DFT results

wurtzite CdTe (space group P63mc), (10-10) surface, 11.9 Å film | DFT (PBEsol) | VBM depth below vacuum 5.28 eV; vs measured: CdTe (F-43m): ionisation energy 5.72 eV
Ti, (10-10) thin film, about 11 Å thick | DFT (PBE) | work function 3.51 eV